First-principles data

LDA gives Pb substituting for Al in Li2AgAl in F-43m (1 in 8) a density of states within about 0.4 eV of the Fermi level of 0.319 states/eV per atom.

PBE predicts that a neutral Mn-on-Ni antisite in half-Heusler NiMnSb in F-43m (24-atom cell) (remark: doubtful) has a density of states within about 0.4 eV of the Fermi level of 0.332 states/eV per atom, a spin polarisation near the Fermi level of 71.27 %, a net spin moment of the cell of 29 μB and a largest spin moment on one atom of 3.683 μB.

PBEsol gives Co1 Mn1 O2 in P-3m1 a density of states within about 0.4 eV of the Fermi level of 0.765 states/eV per atom, a spin polarisation near the Fermi level of -68.80 % and a largest spin moment on one atom of 2.044 μB.

LDA gives neutral phosphorus on the antimony site (PSb) in ordered InP0.5Sb0.5 in P3m1 (36 atoms per supercell) a density of states within about 0.4 eV of the Fermi level of 0.058 states/eV per atom.

r2SCAN predicts that a copper dopant on a nickel site (CuNi) in Co3 Ni1 Si8 in Pm-3m (site fraction 1/4) (remark: doubtful) has a density of states within about 0.4 eV of the Fermi level of 0.250 states/eV per atom.

PBE predicts that Ga substituting for Fe in a sheet of FeI2 (under +0.5% of biaxial strain in its plane, 25% Ga) (remark: not the ground state; doubtful: the average over energy may be far from the value at the Fermi level itself, and can even change the other way) has a density of states within about 0.4 eV of the Fermi level of 0.790 states/eV per atom.

r2SCAN predicts that As2 Co2 Sr1 in I4/mmm has a density of states within about 0.4 eV of the Fermi level of 0.556 states/eV per atom, a spin polarisation near the Fermi level of 13.79 % and a largest spin moment on one atom of 0.739 μB.

PBEsol gives HfTiN2 in P-6m2 a density of states within about 0.4 eV of the Fermi level of 0.278 states/eV per atom.

LAK gives a neutral Si-on-Ge antisite (next to 4 Si) in Ge3Si3C2 in R3m (32-atom cell) a density of states within about 0.4 eV of the Fermi level of 0.122 states/eV per atom.

PBEsol predicts that a neutral yttrium vacancy (VY) in Rh2 Y1 in Fd-3m (24 atoms per supercell) has a density of states within about 0.4 eV of the Fermi level of 0.777 states/eV per atom.

rev-vdW-DF2 predicts that Pt1 S2 Se2 Ti1 in P-3m1 has a density of states within about 0.4 eV of the Fermi level of 0.407 states/eV per atom.

r2SCAN predicts that Cd substituting for Mg in Mg2Ag in I4/mmm (1 in 18) (remark: doubtful) has a density of states within about 0.4 eV of the Fermi level of 0.198 states/eV per atom.

PBE+D3(BJ) predicts that an antimony dopant on a tin site (SbSn) in Se3 Sn1 Te1 Zr1 in P3m1 (site fraction 1/4) has a density of states within about 0.4 eV of the Fermi level of 0.243 states/eV per atom.

vdW-DF-cx predicts that neutral gallium on the nickel site (GaNi) in Ga1 Mg2 Ni3 in R-3m (24 atoms per supercell) has a density of states within about 0.4 eV of the Fermi level of 0.487 states/eV per atom.

PBEsol predicts that Ge1 Pd12 Si3 Zr2 in P-6 has a density of states within about 0.4 eV of the Fermi level of 0.366 states/eV per atom.

PBEsol gives a neutral osmium vacancy (VOs) in CsCl-type TiOs (32 atoms per supercell) a density of states within about 0.4 eV of the Fermi level of 0.296 states/eV per atom.